Calculated properties

Crystal, Space group, Case, Theory, Remark, Result
rutile GeO2, P42/mnm, "interstitial K, in the growth that favours it most, with chemical potentials relative to the elements of -2.24 eV for K", r²SCAN with HSE06 band edges, a lower state may be missing; not checked against measurements, formation energy in the +1 charge state with the Fermi level at the valence band maximum 6.75 eV; formation energy ΔE_f with the Fermi level at the center of the bandgap 8.63 eV
P on the Mo site at the coincidence interface between tetragonal MoSi2(110) and N-terminated TaN(0001) in the WC structure, -, "interfacial solute density of one atom per 0.71 nm², 4:9 surface cells in coincidence at 0.1°, TaN side strained by 2.8% and 2.5%", r2SCAN, "this method missed its lab check; an idealized interface, with no sites tried inside the TaN; the host has moments that may be an artifact; the fracture surfaces are metastable", "Rice-Wang ΔW_sep per solute, solute retained on the cleaved MoSi2 surface (< 0 embrittling) -2.42 eV; W_sep(segregated) − W_sep(clean) per unit area, solute on the MoSi2 fracture surface -0.55 J/m^2"
the gas-phase dissociative ionization e⁻ + Hnacnac → CH3NHC(CH2)CHC(CH3)NCH3⁺ (rearranged) + H + 2 e⁻, -, "parent molecule: N,N'-dimethyl-2,4-pentanediimine (enamine)", CCSD(T)//ωB97X-D3(BJ), -, 0 K thermochemical threshold energy 10.40 eV
W, "Im-3m, cubic", "periodically ordered alloy containing 1 Pd_W per 16 W lattice sites, W15Pd cell in Pm-3m, no net charge, uniaxial-stress tension in [100], other stress components zero", r2SCAN, -, relative change in volume ΔV/V_0 under 1% tensile strain 0.4 %; relative change in volume ΔV/V_0 under 2.5% tensile strain 0.9 %; relative change in volume ΔV/V_0 under 5% tensile strain 1.9 %; relative change in volume ΔV/V_0 under 7.5% tensile strain 2.7 %; relative change in volume ΔV/V_0 under 10% tensile strain 3.3 %; relative change in volume ΔV/V_0 under 12.5% tensile strain 3.7 %
hydroxylated α-Al2O3(0001) slab bearing 15.3 bridging OH per square nanometer of surface, -, "band of the antisymmetric C-H stretch of CH3 bonded to C (mixed with the antisymmetric C-H stretch of CH2 bonded to C and Zn; 2 modes per cell) at the reacting site after the step O-SiMe3* + ZnEt2 → O-ZnEt* + SiMe3Et (earlier: SiMe3(NMe2) binds at O-H and loses NMe2 as HNMe2), slab model with a cell area of 1.4 nm²", PBEsol, not checked against measurements; another conformer than in r2SCAN+rVV10; the product may have lower forms, infrared intensity per cell for polarization perpendicular to the surface 44 km/mol
hexagonal GaN, -, "Mn incorporated on the Ga sublattice next to a N vacancy defect (Mn_Ga–Vac_N), spin-polarized, total moment 4 μB at charge state +1 and 5 μB at charge state 0, not the lowest-energy structure but a metastable one at charge state +1", DD-r²SCAN, such values missed their lab check, "vertical emission energy for recombination of a conduction band electron with the defect in charge state +1 1.94 eV; Franck-Condon photoionization energy for electron release from charge 0 3.29 eV; vertical PL energy, valence band hole captured by the defect at q = 0 0.40 eV; vertical excitation energy from the VBM to the defect level, initial charge state +1 1.76 eV"
beta-Ga2O3, C2/m, "K on Ga's site, charge -1, spin 1/2, on the Ga site with 6 O at a mean 2.00 Å, about C1 symmetry, nucleus: K with 7 O at 2.29 to 2.99 Å, part of the defect, 2.35 Å from the atom with the most spin", HSE06, this charge is never the stable one; the isotropic part lacks core polarization, "³⁹K hyperfine coupling, principal component smallest in absolute value 4.10 MHz; ³⁹K hyperfine tensor eigenvalue middle in magnitude 4.13 MHz; ³⁹K hyperfine coupling, principal component largest in absolute value 18.7 MHz"
"heavily Br-doped γ-InSe (R3m), [Br] = 1.1×10²¹ cm⁻³ (6.25% of Se sites)", -, "bulk layered structure, periodic neutral dopants, site beside 3 In in the upper half of the layer (along z), host r2SCAN+rVV10 lattice, Wyckoff site symmetry 3m, SOC off", TASK on r²SCAN+rVV10 geometries, "not checked against measurements; another form is close in energy, and other methods may prefer it; its carriers are neither clearly free nor bound", "ΔE on doping of the lowest split CBM level (minority spin) -0.082 eV; spectral weight of the lowest component of the split conduction band minimum in the minority-spin channel 79 %; ΔE on doping, 2nd-lowest split CBM level (minority spin) 0.290 eV; spectral weight of the next-to-lowest minority-spin level formed by the splitting of the bottom of the conduction band 19 %"
gas-phase ligand-exchange reaction SiCl2(CH3)2 + Al(CH3)3 → SiCl(CH3)3 + Al(CH3)2Cl, -, -, ωB97X-D3(BJ), -, "Δ_rS(298 K, 1 bar) -0.9 J/(mol K); zero-point energy correction to the reaction enthalpy 4.2 kJ/mol"
an O vacancy with added NH near the interface of amorphous HfO2 on amorphous Al2O3, -, 0.1 Å into the amorphous Al2O3 from interface 1, r2SCAN, one site in one model; shallow levels aren't counted; the passivant doesn't stay bonded at the defect; includes a wider rearrangement of the stack; a more oxidized form may be more stable; its depth differs with its charge, stable charge state at the a-HfO2 VBM 6 e; stable charge q with the Fermi energy at the amorphous HfO2 conduction-band edge -2 e
vacant Al site near the interface of Si3N4 on both polar faces of Al0.25Ga0.75N, -, "Al0.25Ga0.75N side of interface 1 (metal face (0001), against Si3N4), 5.8 Å deep, coordinated by 4 N", TASK, one site in one model; a metastable level in HSE06; the same calculation in HSE06 missed its lab check, "E(0/-2) − E_V, with E_V of Al0.25Ga0.75N 1.16 eV"
rhombohedral YOF, -, "As incorporated on the F sublattice (As_F), at the chemical-potential limit giving the lowest formation energy, Δμ(As) = 0 eV, Δμ(F) = -4.97 eV (elemental references)", r²SCAN with HSE06 band edges, an unsure finite-size correction; not checked against measurements, formation energy in the +6 charge state with the Fermi level at the valence band maximum -9.57 eV; formation energy in the +5 charge state with the Fermi level at the valence band maximum -7.29 eV
GaEt3 adsorbed on bare MgO(100), -, "molecular adsorbate, areal density 0.71 nm⁻²", r²SCAN+rVV10, not checked against measurements, "energy of adsorption, negative when adsorption is favorable -1.47 eV"
SiH3N(CH3)2* → SiH2N(CH3)2* + H* on Ni/Si-terminated NiSi(111) with 1.9 Cp/nm² preadsorbed, -, periodic surface cell of 1.54 square nanometres, rev-vdW-DF2, this method missed its lab check on clean surfaces' barriers; the saddle has no imaginary mode on a rigid slab; the saddle is mainly another motion than the bond's breaking; the clean surface's cell may differ in width; the clean surface's value is doubtful, "transition-state destabilisation relative to the clean surface, both energies referenced to the gas (positive = less stable) 0.51 eV"
monoclinic HfO2(010) between W(110) electrodes, -, O atom (bonded to 4 Hf at 2.12 to 2.29 Å; 4.0 Å from the defect's centre; 4.1 Å into the monoclinic HfO2(010) from the electrode's outer plane) at N on O's site (1.5 Å outside the electrode's outer plane) in a stack, r²SCAN ΔSCF, atoms' shifts narrowly missed their lab check; one small model of the interface; atoms move off their sites; the oxide's binding energies are probably too high, "O 1s CEBE (zero at E_F, scale calibrated to one measured line) 531.43 eV"
one argon atom introduced into the amorphous WSi2 structure, -, "in one cell, at the highest saddle of the easiest endless path, with nearby atoms W 2.59, Si 2.61, Si 2.62, Si 2.65, Si 2.70, W 3.21, W 3.32 Å away, without zero-point energy", RPBE on rescaled r²SCAN geometries, "not checked against measurements; a site's energy may be too low, if the glass itself settled; a most stable site has a host atom moved to another place, and a lower one may have been missed; for H in metallic glasses such barriers are mostly above the measured ones; a learned potential made the glass", energy barrier to diffusion E_diff 4.57 eV
"MFM capacitor at V = 0 (film: Pca21 Hf0.5Zr0.5O2 (001), both electrodes: HfN (111) with N termination)", -, "8 cation planes thick, ordered alloy, rock-salt HfN strained to fit the film, abrupt single-domain model, polarization counted from cubic fluorite, at the interface that the polarization points toward", r²SCAN+rVV10, not checked against measurements; the electrode is strained by up to 5.3%; an electrode reconstructed; the film reconstructed here, number of contacts per unit area between film Zr and electrode Hf atoms 6.3 per nm²; shortest Zr(film)–Hf(electrode) distance 3.28 Å; mean separation of film Zr and electrode Hf atoms in contact across the interface 3.56 Å
interstitial H in amorphous In2O3 (in cells of 150 atoms), -, -, r2SCAN, "a learned potential made the glass; not checked against measurements; the RPA puts such levels lower in energy; some of its traps are shallow in r2SCAN, and may ionise in a larger cell", "standard deviation over samples of the +1/-1 transition level, between each charge's most stable site 0.26 eV"
4H-SiC, -, "Mg incorporated on the Si sublattice next to the O interstitial (Mg_Si–O_i), 4H polytype, charge -1, Cs symmetry, local vibrational mode: the highest of 2, mainly a stretch of C-O", r2SCAN, -, harmonic vibrational frequency 1286 1/cm; harmonic LVM frequency with the defect's ¹⁶O replaced by ¹⁸O 1253 1/cm; harmonic frequency with ¹³C replacing one ¹²C atom 1.36 Å from the defect's O 1262 1/cm
ordered Hf0.5Zr0.5O2, "Pc, monoclinic", "Al incorporated on the Hf sublattice next to Si incorporated on the Hf sublattice (Al_Hf–Si_Hf), polar orthorhombic phase, Hf and Zr in alternate (001) planes, charge -1, C1 symmetry, local vibrational mode: the 2nd highest of 3, mainly a stretch of O-Si", RPBE at r²SCAN's lattice, "its lab check passed, but had no case like this", harmonic vibrational frequency 865 1/cm
4H-SiC/SiO2 heterostructure formed on the polar faces, -, "C atom (bonded to 1 H at 1.09 Å, 1 C at 1.70 Å and 2 Si at 1.86 to 1.87 Å; 3.8 Å from the defect's centre; 0.1 Å into the amorphous SiO2 from the interface at the Si face (0001) of 4H-SiC) at an O vacancy (charge +2; 2.7 Å into the amorphous SiO2 from the interface at the Si face (0001) of 4H-SiC) in a stack", PBEsol ΔSCF on HSE06 geometries, atoms' shifts narrowly missed their lab check; one small model of the interface; a final state kept from drawing electrons into an empty level; includes this model's interface dipole, final-state term of ΔBE(C 1s) vs. avg. BE inside defect-free 4H-SiC -0.14 eV
a-GaZnO (Ga:Zn = 5:1), -, "O atom (bonded to 3 Ga; 2.61 Å from the defect) at an O vacancy (charge +2; the missing O was bonded to 2 Ga and 1 Zn; nearest metals Ga at 2.1 Å, Ga at 2.5 Å, Zn at 2.6 Å, Ga at 2.9 Å and Ga at 3.3 Å)", r2SCAN, "not checked against measurements; a learned potential made the glass; includes a lasting rearrangement of the glass; without the cell's charged background, about 0.2 eV higher per unit of positive charge; with the core hole its sign may differ", "initial-state contribution to the O 1s binding energy shift from the average over O atoms in the defect-free film 0.11 eV; initial-state contribution to the O 1s binding energy shift, referenced to the same atom with no defect present -0.33 eV"
"NH2/NH-terminated β-Si3N4(0001) (6.0 NH2 nm⁻², 6.0 NH nm⁻²)", -, "loss peak (mostly the N-H stretch of weakly hydrogen-bonded NH bonded to two Si) in the infrared difference spectrum (after less before, reacting groups only, field normal to the surface, 20 cm-1 line width) of the step N-H* + N-HfCl3* → (N)2HfCl2* + HCl (earlier: HfCl4 binds at N-H and loses Cl as HCl), slab model with a cell area of 1.5 nm²", r²SCAN+rVV10, not checked against measurements; the product may have lower forms, "equivalent single-line IR intensity of the bleach (peak-height basis, per cell) 7.4 km/mol"
loss of Cl⁻ from MgCl(NiPr2) on gas-phase electron attachment to leave neutral Mg(NiPr2), -, -, B2GP-PLYP-D3(BJ)//ωB97X-D3(BJ), not checked against measurements, 0 K thermochemical threshold energy 1.39 eV